Computed values

With r²SCAN, we obtain for K2HI2O6Cl (Pca2_1) an electrons per atom (filled shells, K 3p) of 6.0, a band centre from the valence band top (filled shells, K 3p) of -11.16 eV, an electrons per atom (filled shells, H 1s) of 0.3, a band centre from the valence band top (filled shells, H 1s) of -6.89 eV, an electrons per atom (filled shells, I 5p) of 2.3 and a band centre from the valence band top (filled shells, I 5p) of -5.04 eV.

Calculations on Ca8MgRh2 (C2/m) with r²SCAN yield an electrons per atom (filled shells, Rh 4d) of 9.1 and a band centre from the Fermi level (filled shells, Rh 4d) of -1.84 eV.

Calculations on Sn2(SO4)3 (R-3) with r²SCAN yield an electrons per atom (filled shells, O 2p) of 4.9 and a band centre from the valence band top (filled shells, O 2p) of -3.70 eV.

With r2SCAN+U, we obtain for ZnSnVF6 (P-31c) an electrons per atom (filled shells, Zn 3d) of 10, a band centre from the valence band top (filled shells, Zn 3d) of -6.67 eV, an electrons per atom (filled shells, Sn 5s) of 1.9, a band centre from the valence band top (filled shells, Sn 5s) of -5.36 eV, an electrons per atom (filled shells, Sn 5p) of 0.6 and a band centre from the valence band top (filled shells, Sn 5p) of -7.03 eV.

With r²SCAN, we obtain for Ac2MgSnO6 (P21/c) an electrons per atom (filled shells, Sn 5p) of 0.8, a band centre from the valence band top (filled shells, Sn 5p) of -3.44 eV, an electrons per atom (filled shells, O 2p) of 5.0 and a band centre from the valence band top (filled shells, O 2p) of -1.64 eV.

With r²SCAN, we obtain for BaPd2Si2 (C2/m) an electrons per atom (filled shells, Ba 5p) of 6.0, a band centre from the Fermi level (filled shells, Ba 5p) of -13.89 eV, an electrons per atom (filled shells, Pd 4d) of 9.3, a band centre from the Fermi level (filled shells, Pd 4d) of -3.95 eV, an electrons per atom (filled shells, Si 3p) of 3.1 and a band centre from the Fermi level (filled shells, Si 3p) of -3.07 eV.

With r²SCAN, we obtain for CaAu11Ge (C2/m) an electrons per atom (filled shells, Au 5d) of 9.8, a band centre from the Fermi level (filled shells, Au 5d) of -4.48 eV, an electrons per atom (filled shells, Ge 4s) of 1.7, a band centre from the Fermi level (filled shells, Ge 4s) of -9.10 eV, an electrons per atom (filled shells, Ge 4p) of 3.1 and a band centre from the Fermi level (filled shells, Ge 4p) of -4.42 eV.

Calculations on La2SnO2 (I4/mmm) with r²SCAN yield an electrons per atom (filled shells, La 5d) of 1.3, a band centre from the Fermi level (filled shells, La 5d) of -3.55 eV, an electrons per atom (filled shells, La 4f) of 0.2, a band centre from the Fermi level (filled shells, La 4f) of -3.02 eV, an electrons per atom (filled shells, Sn 5s) of 1.6 and a band centre from the Fermi level (filled shells, Sn 5s) of -6.30 eV.

With r2SCAN+rVV10, we obtain for Cs6GaBi3 (P2_1/m) an electrons per atom (filled shells, Cs 5p) of 6.0, a band centre from the valence band top (filled shells, Cs 5p) of -9.98 eV, an electrons per atom (filled shells, Ga 4s) of 1.2, a band centre from the valence band top (filled shells, Ga 4s) of -5.79 eV, an electrons per atom (filled shells, Ga 4p) of 2.0 and an electrons per atom (filled shells, Bi 6s) of 1.7.

With r²SCAN, we obtain for LiSr2InB4O10 (P2_1/c) an electrons per atom (filled shells, In 5s) of 0.5, a band centre from the valence band top (filled shells, In 5s) of -5.75 eV, an electrons per atom (filled shells, In 5p) of 0.8, a band centre from the valence band top (filled shells, In 5p) of -4.20 eV, an electrons per atom (filled shells, B 2p) of 1.1 and a band centre from the valence band top (filled shells, B 2p) of -4.47 eV.

Calculations on ordered KIn0.5Ga0.5O2 (I-4) with r²SCAN yield an electrons per atom (filled shells, Ga 4s) of 0.5, a band centre from the valence band top (filled shells, Ga 4s) of -4.71 eV, an electrons per atom (filled shells, Ga 4p) of 0.8, a band centre from the valence band top (filled shells, Ga 4p) of -2.47 eV, an electrons per atom (filled shells, O 2p) of 5.1 and a band centre from the valence band top (filled shells, O 2p) of -1.33 eV.

With r2SCAN+rVV10, we obtain for Rb2KTlBr6 (P21/c) an electrons per atom (filled shells, Tl 6p) of 1.4, an electrons per atom (filled shells, Br 4p) of 5.5 and a band centre from the valence band top (filled shells, Br 4p) of -0.72 eV.

Calculations on Sr2FeO3S (P4/nmm) with r²SCAN yield an electrons per atom (filled shells, Fe 3d) of 5.8, a band centre from the Fermi level (filled shells, Fe 3d) of -4.91 eV, an electrons per atom (filled shells, O 2p) of 5.1, a band centre from the Fermi level (filled shells, O 2p) of -3.09 eV, an electrons per atom (filled shells, S 3p) of 5.1 and a band centre from the Fermi level (filled shells, S 3p) of -1.65 eV.

With r²SCAN, we obtain for Sc2Ni2Ga (Immm) an electrons per atom (filled shells, Sc 3d) of 1.8, a band centre from the Fermi level (filled shells, Sc 3d) of -2.12 eV, an electrons per atom (filled shells, Ni 3d) of 8.9, a band centre from the Fermi level (filled shells, Ni 3d) of -2.22 eV, an electrons per atom (filled shells, Ga 4s) of 1.3 and a band centre from the Fermi level (filled shells, Ga 4s) of -7.15 eV.

With r²SCAN, we obtain for Mn3B4 (Immm) an electrons per atom (filled shells, Mn 3d) of 5.7, a band centre from the Fermi level (filled shells, Mn 3d) of -2.80 eV, an electrons per atom (filled shells, B 2p) of 2.7 and a band centre from the Fermi level (filled shells, B 2p) of -5.65 eV.

With r²SCAN, we obtain for Ir2ZnSn2 (Immm) an electrons per atom (filled shells, Ir 5d) of 8.3, a band centre from the Fermi level (filled shells, Ir 5d) of -3.14 eV, an electrons per atom (filled shells, Zn 3d) of 10, a band centre from the Fermi level (filled shells, Zn 3d) of -7.72 eV, an electrons per atom (filled shells, Sn 5s) of 1.5 and a band centre from the Fermi level (filled shells, Sn 5s) of -8.23 eV.

Calculations on Rb2PbNp2Se6 (C2/m) with r2SCAN+rVV10 yield an electrons per atom (filled shells, Rb 4p) of 6.0, a band centre from the valence band top (filled shells, Rb 4p) of -10.67 eV, an electrons per atom (filled shells, Pb 6s) of 2.0, a band centre from the valence band top (filled shells, Pb 6s) of -6.58 eV, an electrons per atom (filled shells, Pb 6p) of 1.6 and an electrons per atom (filled shells, Np 6d) of 2.3.

With r²SCAN, we obtain for Zr6RuTe2 (P-62m) an electrons per atom (filled shells, Zr 4d) of 3.2, a band centre from the Fermi level (filled shells, Zr 4d) of -1.92 eV, an electrons per atom (filled shells, Ru 4d) of 7.3, a band centre from the Fermi level (filled shells, Ru 4d) of -2.63 eV, an electrons per atom (filled shells, Te 5s) of 1.6 and a band centre from the Fermi level (filled shells, Te 5s) of -13.17 eV.

With r²SCAN, we obtain for YRh6In5 (Cmmm) an electrons per atom (filled shells, Y 4d) of 2.1, a band centre from the Fermi level (filled shells, Y 4d) of -3.17 eV, an electrons per atom (filled shells, Rh 4d) of 8.5, a band centre from the Fermi level (filled shells, Rh 4d) of -2.51 eV, an electrons per atom (filled shells, In 5s) of 1.0 and a band centre from the Fermi level (filled shells, In 5s) of -6.84 eV.

With r²SCAN, we obtain for L21 TbAu2In an electrons per atom (filled shells, In 5p) of 2.4 and a band centre from the Fermi level (filled shells, In 5p) of -3.08 eV.

Calculations on C13H11ClF3NO2 (P-1) with r2SCAN+rVV10 yield an electrons per atom (filled shells, C 2p) of 2.6, a band centre from the valence band top (filled shells, C 2p) of -4.86 eV, an electrons per atom (filled shells, H 1s) of 0.7, a band centre from the valence band top (filled shells, H 1s) of -5.08 eV, an electrons per atom (filled shells, O 2p) of 4.6 and a band centre from the valence band top (filled shells, O 2p) of -3.18 eV.

Calculations on Fr2RbHg2F7 (I4/mmm) with r²SCAN yield an electrons per atom (filled shells, Rb 4p) of 6.0, a band centre from the valence band top (filled shells, Rb 4p) of -8.71 eV, an electrons per atom (filled shells, Hg 5d) of 9.9, a band centre from the valence band top (filled shells, Hg 5d) of -4.32 eV, an electrons per atom (filled shells, F 2p) of 5.8 and a band centre from the valence band top (filled shells, F 2p) of -2.52 eV.

With r²SCAN, we obtain for Fe2Pd3Pt4 (C2/m) an electrons per atom (filled shells, Fe 3d) of 6.4, a band centre from the Fermi level (filled shells, Fe 3d) of -3.89 eV, an electrons per atom (filled shells, Pd 4d) of 9.3, a band centre from the Fermi level (filled shells, Pd 4d) of -3.02 eV, an electrons per atom (filled shells, Pt 5d) of 9.0 and a band centre from the Fermi level (filled shells, Pt 5d) of -3.37 eV.

Calculations on C20H13ClN2O3S (P-1) with r2SCAN+rVV10 yield an electrons per atom (filled shells, N 2p) of 2.6, a band centre from the valence band top (filled shells, N 2p) of -6.34 eV, an electrons per atom (filled shells, S 3p) of 3.9, a band centre from the valence band top (filled shells, S 3p) of -2.51 eV, an electrons per atom (filled shells, Cl 3p) of 5.1 and a band centre from the valence band top (filled shells, Cl 3p) of -3.08 eV.